Simulation summary

Within r²SCAN, BeCaTeO5 [C2/c, No. 15] is found to have an energy offset between the first and second valence bands of 0.27 eV.

Within r²SCAN, Pb2HgF6 [Immm] is found to have an energy offset between the first and second valence bands of 0.00 eV.